Within r2SCAN-L, neutral titanium on the arsenic site (TiAs) in Ti$_{6}$AuAs$_{2}$ (P31m, No. 157) (27-atom supercell) is found to have a DOS near E$_{F}$ (about ±0.4 eV) of 0.965 states/eV per atom.